Q: What does PBE give for the (100) surface of HfSi2 in Fddd (3.8 Å film) (remark: doubtful: it includes the strain energy of another functional's geometry)?
A: The surface energy σ is 1.81 J m⁻².

Q: What does vdW-DF-cx give for the (101) surface of Zr2Si in I4/mcm (8.2 Å film) (remark: doubtful: it includes the strain energy of another functional's geometry)?
A: The surface energy σ is 2.40 J m⁻².